First-principles data

At the PBEsol level, Nd-doped antipolar orthorhombic Pbca HfO₂ with 6.25% Nd on the cation sites and 1.56% charge-compensating O vacancies on the O sites (clamped to the polar phase's (001) plane at 0% biaxial strain, in its own lowest orientation, one quasi-random Hf30Nd2O63 cell) (remark: not checked against measurements) shows a total energy difference with respect to the Pca2_1 ferroelectric film of -10.9 meV per formula unit.
According to PBEsol, barium-doped Hf₀.₅Zr₀.₅O₂, monoclinic P21/c polymorph, 3.12% cation-site substitution, 1.56% of O sites vacant as compensation (clamped to the polar phase's (001) plane at -2% biaxial strain, in its own lowest orientation, one quasi-random Zr16Hf15BaO63 cell) (remark: not checked against measurements) has a total energy difference with respect to the Pca2_1 ferroelectric film of -29.4 meV per formula unit.
At the LDA level, polar orthorhombic ZrO₂ (space group 29) with cation-site La at 6.25% and compensating O vacancies on 1.56% of the O sublattice (clamped to the polar phase's (001) plane at +1% biaxial strain, in its own lowest orientation, one quasi-random Zr30La2O63 cell) (remark: not checked against measurements) shows a total energy difference with respect to the Pca2_1 ferroelectric film of -5.0 meV per formula unit.
According to HSE06 on r²SCAN+rVV10 geometries, Sc-doped antipolar orthorhombic Pbca Hf₀.₅Zr₀.₅O₂ with 12.5% Sc on the cation sites and 3.12% charge-compensating O vacancies on the O sites (clamped to the polar phase's (111) plane at 0% biaxial strain, in its own lowest orientation, one quasi-random Hf14Zr14Sc4O62 cell) (remark: not checked against measurements) has a total energy difference with respect to the Pca2_1 ferroelectric film of -2.4 meV per formula unit.